Simulation summary

## moissanite-6H (carborundum), [0001] axis strained uniaxially by +0.8%
DFT-PBEsol results
E_strained − E_unstrained: 1.084 meV/atom
uniaxial stress (tension positive): 4.226 GPa

## MgZnO2 (P3m1, #156), +4.5% strain along the [0001] axis, no transverse cell relaxation
rigid-ion Morse (force field) results
E_strained − E_unstrained: 11.46 meV/atom
uniaxial stress (tension positive): 6.984 GPa

## AlSb (F-43m), +3% uniaxial strain along [001], other dimensions held
DFT-PBEsol results
E_strained − E_unstrained: 6.645 meV/atom
uniaxial stress (tension positive): 2.355 GPa

## beryllium telluride (F-43m, #216), (110)-plane biaxial strain: +1.2%
SCAN results
E_strained − E_unstrained: 2.717 meV/atom
average of the two in-plane principal stresses (tension taken as positive): 1.605 GPa

## copper (Fm-3m, #225), (001)-plane biaxial strain: -2.25%
GFN1-xTB (tight binding) results
E_strained − E_unstrained: 2.036 meV/atom
average of the two in-plane principal stresses (tension taken as positive): -1.366 GPa

## cristobalite-type boron orthophosphate (I-4, #82), (110)-plane biaxial strain: +1.5%
PBEsol+D3 results
E_strained − E_unstrained: 2.635 meV/atom
average of the two in-plane principal stresses (tension taken as positive): 2.775 GPa

## K2PdBr4 (P4/mmm), +3% uniaxial strain along [001]
DFT (LDA) results
E_strained − E_unstrained: 1.833 meV/atom
uniaxial stress (tension positive): 0.632 GPa

## zinc-blende GaAs (F-43m), -1.2% uniaxial strain along [110]
PET-OMAD-S (machine-learned potential) results
E_strained − E_unstrained: 1.029 meV/atom
uniaxial stress (tension positive): -1.216 GPa

## sphalerite zinc telluride, (001)-plane biaxial strain: +3%
PET-OMAD-S (machine-learned potential) results
E_strained − E_unstrained: 9.300 meV/atom
average of the two in-plane principal stresses (tension taken as positive): 1.741 GPa

## cubic indium monophosphide (F-43m, #216), +1.5% strain along the [001] axis, no transverse cell relaxation
DFT (LDA) results
E_strained − E_unstrained: 1.657 meV/atom
uniaxial stress (tension positive): 1.507 GPa

## hcp Zn (P63/mmc), +3.6% uniaxial strain along [11-20]
MACE-MPA-0 (machine-learned potential) results
E_strained − E_unstrained: 3.489 meV/atom
uniaxial stress (tension positive): 1.480 GPa

## GaAlBAs3 (P3m1, #156), (11-20)-plane biaxial strain: +1%
WC results
E_strained − E_unstrained: 2.189 meV/atom
average of the two in-plane principal stresses (tension taken as positive): 1.817 GPa

## hexagonal gallium mononitride, +1.6% (11-20) biaxial strain, out-of-plane dimension fixed
PET-OMat-S (machine-learned potential) results
E_strained − E_unstrained: 7.689 meV/atom
average of the two in-plane principal stresses (tension taken as positive): 6.313 GPa

## Li2CuSb (F-43m, #216), +2% strain along the [111] axis, no transverse cell relaxation
PET-OMat-S (machine-learned potential) results
E_strained − E_unstrained: 2.288 meV/atom
uniaxial stress (tension positive): 2.208 GPa

## zinc-blende boron nitride, [001] axis strained uniaxially by +2.4%
DFT-r2SCAN results
E_strained − E_unstrained: 7.755 meV/atom
uniaxial stress (tension positive): 18.19 GPa

## YB6 (Pm-3m), +4.5% biaxial strain in the (001) plane
PET-MAD-S 1.6 (machine-learned potential) results
E_strained − E_unstrained: 51.07 meV/atom
average of the two in-plane principal stresses (tension taken as positive): 17.32 GPa

## antifluorite dilithium sulfide, [110]–[001] shear strain: +3%
revPBE results
E_strained − E_unstrained: 1.291 meV/atom
τ_shear: 0.838 GPa

## SrMg2Sb2 (P-3m1), -1% biaxial strain in the (0001) plane
DFT-PBEsol results
E_strained − E_unstrained: 1.749 meV/atom
average of the two in-plane principal stresses (tension taken as positive): -0.943 GPa

## tetragonal platinous sulfide, +1% strain along the [001] axis, no transverse cell relaxation
DFT-PBE results
E_strained − E_unstrained: 1.661 meV/atom
uniaxial stress (tension positive): 2.783 GPa

## magnesium aluminium oxide spinel, -3% strain along the [001] axis, no transverse cell relaxation
DFT-PBEsol results
E_strained − E_unstrained: 7.704 meV/atom
uniaxial stress (tension positive): -8.237 GPa